| Formula | Case | Functional | Remark | Result |
|---|---|---|---|---|
| a-HfO2 with a surface OH coverage of 6.7 per nm² | reaction MoCl5 → MoCl4* + Cl* at a full inhibitor layer of butanethiol (bound by BuSH + OH* → C4H9S* + H2O; 3.3 per nm²), 1.19 nm² of surface per supercell | optB88-vdW//r2SCAN+rVV10 | not checked against measurements; one patch of a glass that a learned potential made; other bonds change too | reaction energy (from the separated reactants to the adsorbed products) -0.81 eV |
| F atom transfer from adsorbed SiCl3F to the Si-terminated NbSi2(10-12) surface, leaving SiCl3* | - | rev-vdW-DF2 | not checked against measurements | reaction energy (each species adsorbed separately) -0.54 eV |
| elementary step *Al(CH3)3 + *RuCl2(CO)3 → *Al(CH3)3Cl + *RuCl(CO)3 on the Ru(0001) surface | - | RPBE//rev-vdW-DF2 | this method puts whole depositions too far uphill; a bond is so stretched that an adsorbate may be little more than its pieces | reaction energy (each species adsorbed separately) -0.97 eV |
| C–O bond scission in cyclo[CH(O)CHCHCHCH]* to give C5H5* and O* on Mo(111) | - | r2SCAN+rVV10//rev-vdW-DF2 | not checked against measurements | reaction energy (each species adsorbed separately) -1.45 eV |
| Ta(CH3)2(NH3)Cl2* → Ta(CH3)2Cl2* + NH3* on the N-terminated ε-TaN(10-11) surface | - | r2SCAN+rVV10//rev-vdW-DF2 | this method puts whole depositions too far uphill | reaction energy (each species adsorbed separately) -0.87 eV |
| elementary step AlH2Cl* → AlHCl* + H* on the Al-terminated (110) surface of γ-TiAl | - | optB88-vdW//rev-vdW-DF2 | this method puts whole depositions too far uphill; a bond is so stretched that an adsorbate may be little more than its pieces | reaction energy (each species adsorbed separately) -0.25 eV |
| the reaction SiBr2N(CH3)2* → SiBrN(CH3)2* + Br* on Si-terminated ZrSi2(021) (axes c < a < b) | - | r2SCAN+rVV10//rev-vdW-DF2 | not checked against measurements | reaction energy (each species adsorbed separately) -0.88 eV |
| SiH3CH2CHCH2* → CH2CHCH2* + SiH3* reaction on nickel-terminated δ-Ni2Si(100) (axes b < a < c) | - | RPBE//rev-vdW-DF2 | not checked against measurements | reaction energy (each species adsorbed separately) -0.10 eV |
| surface reaction CH2NHCHC_ads → CHNHCHC_ads + H_ads on single-crystal Ni(111) | - | RPBE//rev-vdW-DF2 | not checked against measurements | reaction energy (each species adsorbed separately) -0.07 eV |
| the reaction cyclo[C(CCH)CCHCHCH]* → cyclo[C(C)CCHCHCH]* + CH* on Al/Ni-terminated NiAl(110) | - | optB88-vdW//rev-vdW-DF2 | not checked against measurements | reaction energy (each species adsorbed separately) 0.66 eV |
| clean Si(001)-2×1 | reaction Si3H8(g) → Si3H7* + H* (dissociative adsorption) at neighbouring atoms of two dimers in one row (bare Si and bare Si), 2.36 nm² cell | RPBE//r2SCAN+rVV10 | not checked against measurements; other bonds change too | reaction energy (from the separated reactants to the product) -2.49 eV |
| surface reaction OOH_ads → O2_ads + H_ads on single-crystal Ir(111) | - | r2SCAN+rVV10//rev-vdW-DF2 | not checked against measurements | reaction energy (each species adsorbed separately) -0.55 eV |
| Al(C2H5)2I(ads) → Al(C2H5)I(ads) + C2H5(ads) on Al-terminated theta-CuAl2(001) | - | rev-vdW-DF2 | this method puts whole depositions too far uphill | reaction energy (each species adsorbed separately) -0.16 eV |
| reaction NH* + O* → OH* + N* on Ru/Si-terminated CsCl-type RuSi(110) | - | rev-vdW-DF2 | not checked against measurements | reaction energy (each species adsorbed separately) 0.66 eV |
| clean Cu(111) | reaction [C2H5O]* + HfCp(NMe2)3 → NMe2* + [C2H5O]Hf(C5H5)(NMe2)2 (HfCp(NMe2)3 = (cyclopentadienyl)tris(dimethylamido)hafnium) at a full inhibitor layer of ethanol (bound by EtOH → C2H5O* + ½ H2; 4.7 per nm²), 1.48 nm² of surface per supercell | optB88-vdW//r2SCAN+rVV10 | not checked against measurements | reaction energy (from the separated reactants to the adsorbed products) -0.30 eV |
| clean W(110) | reaction MoCl5 → MoCl4* + Cl* at a full inhibitor layer of 3-hexyne (bound by hexyne → C6H9* + ½ H2; 3.4 per nm²), 1.48 nm² of surface per supercell | rev-vdW-DF2//r2SCAN+rVV10 | not checked against measurements; the inhibitors move aside, over an unknown barrier | reaction energy (from the separated reactants to the adsorbed products) -0.01 eV |